compound & symmetry & case & method & remark & result \\
\hline
Pt2ZnSi2 & C2/m, monoclinic & (110) surface plane, 12.4 Å film & HSE06 & doubtful: the cells may differ in a second way, such as a distortion that only some of them made, so their differences needn't come from the stated change & electron work function 4.74 eV \\
ScPtIn2 & Cmcm, orthorhombic & (001) surface plane, 7.6 Å film & PBEsol & - & surface energy 1.33 J m-2 \\
gallium antimonide & R-3m, rhombohedral & (10-11) surface plane, 11.1 Å film & HSE12s & - & electronic DOS in a window of about ±0.2 eV centered on the Fermi energy 0.363 states/eV per atom \\
CoTeMoO6 & - & neutral Mo vacancy in a sheet, 36-atom cell & PBEsol & not the ground state & calculated energy of the lowest unoccupied state relative to the highest occupied state 0.163 eV \\
RbTlAu2I4 & I222, orthorhombic & - & PBEsol & - & bulk modulus K 11 GPa \\
Mg3Zn3Se4O2 & R32 & - & SCAN & - & volume per atom 19.4 A^3/atom \\
La2Ir3AgGa4 & P-4m2 & neutral Ir interstitial, 30-atom cell & r²SCAN & - & maximum displacement of a host atom from its unrelaxed position 0.504 Å \\
Mo3Cr4 & I4/mmm & (110) surface, 6.3 Å film & PBEsol & - & surface energy 3.18 J m-2 \\